RPBE//rev-vdW-DF2 run on dissociation of adsorbed CHOH into HCO* and H* on Si-terminated t-WSi₂(112) (tetragonal) (remark: the surface itself rearranges) finished: activation barrier from the adsorbed reactant = 0.74 eV
r²SCAN+rVV10//rev-vdW-DF2 run on loss of one Cl atom from adsorbed SiCl₃N(CH₃)₂ to the surface, forming SiCl₂N(CH₃)₂* and Cl*, on Si-terminated TiSi₂ (C54) (111) (remark: the same calculation in rev-vdW-DF2 missed its lab check) finished: activation barrier from the adsorbed reactant = 0.95 eV, energy of the transition state relative to the gas-phase reactant = 0.28 eV
RPBE//rev-vdW-DF2 run on reaction RuO* → Ru* + O* on Ru/Si-terminated CsCl-type RuSi(110) finished: activation barrier from the adsorbed reactant = 0.95 eV
RPBE//rev-vdW-DF2 run on reaction cyclo[CH2CH2CH2CHCH]* → cyclo[CH2CH2CHCHCH]* + H* on Si-terminated hexagonal MoSi2(10-11) (remark: a much lower path may exist) finished: activation barrier from the adsorbed reactant = 1.62 eV, energy of the transition state relative to the gas-phase reactant = 1.10 eV